Computed values

Task: estimate the MACE-MPA-0 (machine-learned potential) result for La3SnN2 [No. 139] (remark: without LO-TO splitting).
Answer: highest zone-center phonon 405 cm⁻¹

Q: What does r²SCAN give for Pt2NiSi2 [No. 156]?
A: The formation energy is -0.32 eV per atom.

Q: What does r²SCAN give for MgP4O8 [P-1] (remark: doubtful)?
A: The hole mass (harmonic mean over directions) is 1.845 m_e.

Q: What does HSE give for Ti6CO2 [No. 162]?
A: The computed band gap is 0.00 eV.